At the LDA level, boron-doped ZrO2 in the polar Pca2_1 phase, B on 6.25% of cation sites with compensating V_O on 1.56% of O sites (stress-free, one quasi-random Zr30B2O63 cell, uniform polarization reversal through the tetragonal structure) (remark: not checked against measurements; the saddle didn't fully converge; the tetragonal structure is distorted) shows a barrier height for polarization switching of 61.3 meV per formula unit.
At the PBEsol level, Zn and Mo co-doped wurtzite AlN (12.5% and 4.17% of cation sites, respectively) (stress-free, one quasi-random Al40Zn6Mo2N48 cell, lowest unconstrained path found for polarization reversal in 48 formula units) (remark: not checked against measurements) shows a barrier height for polarization switching of 84.4 meV per formula unit.
At the r2SCAN level, manganese-doped Hf0.5Zr0.5O2 in the polar Pca2_1 phase, Mn on 3.12% of cation sites with compensating V_O on 1.56% of O sites (stress-free, one quasi-random Zr16Hf15MnO63 cell, uniform polarization reversal with oxygen crossing the cation planes, through Pbcm) (remark: not checked against measurements) shows a barrier height for polarization switching of 156.3 meV per formula unit, an energy of the polarization-reversed state with respect to the starting state, for a fixed dopant arrangement of 0.7 meV per formula unit and a switched charge density along c divided by two (Ps) of 67.2 μC/cm².
According to PBEsol, yttrium-doped ZrO2 in the polar Pca2_1 phase, Y on 6.25% of cation sites with compensating V_O on 1.56% of O sites ((111) film at +1% biaxial strain, one quasi-random Zr30Y2O63 cell, uniform polarization reversal with oxygen crossing the cation planes, through Pbcm) (remark: not checked against measurements) has a barrier height for polarization switching of 142.8 meV per formula unit, an energy of the polarization-reversed state with respect to the starting state, for a fixed dopant arrangement of -0.3 meV per formula unit and a switched charge density along c divided by two (Ps) of 67.8 μC/cm².
At the HSE06 on r2SCAN+rVV10 geometries level, polar orthorhombic (Pca21) Hf0.5Zr0.5O2 with Nb on 12.5% of the cation sites and compensating vacancies on 3.12% of the cation sites (stress-free, one quasi-random Zr14Hf13Nb4O64 cell, uniform polarization reversal through the tetragonal structure) (remark: not checked against measurements; the tetragonal structure is no minimum here, so the path may pass by others) shows a barrier height for polarization switching of 48.6 meV per formula unit.
According to r2SCAN, lanthanum-doped Hf0.5Zr0.5O2 in the polar Pca2_1 phase, La on 6.25% of cation sites with compensating V_O on 1.56% of O sites ((001) film at 0% biaxial strain, one quasi-random Hf15Zr15La2O63 cell, uniform polarization reversal with oxygen crossing the cation planes, through Pbcm) (remark: not checked against measurements) has a barrier height for polarization switching of 150.2 meV per formula unit, an energy of the polarization-reversed state with respect to the starting state, for a fixed dopant arrangement of 5.8 meV per formula unit and a switched charge density along c divided by two (Ps) of 67.0 μC/cm².
At the r2SCAN+rVV10 level, polar orthorhombic (Pca2_1) Hf0.5Zr0.5O2, Gd on 6.25% of cation sites, Si on 3.12% of cation sites, compensating O vacancies on 1.56% of O sites (stress-free, one quasi-random Zr15Hf14Gd2SiO63 cell, uniform polarization reversal with oxygen crossing the cation planes, through Pbcm) (remark: not checked against measurements) shows a barrier height for polarization switching of 135.6 meV per formula unit, an energy of the polarization-reversed state with respect to the starting state, for a fixed dopant arrangement of 14.0 meV per formula unit and a switched charge density along c divided by two (Ps) of 71.2 μC/cm².
According to LDA, GaN (wurtzite) (stress-free, lowest unconstrained path found for polarization reversal in 48 formula units) (remark: not checked against measurements) has a barrier height for polarization switching of 126.6 meV per formula unit.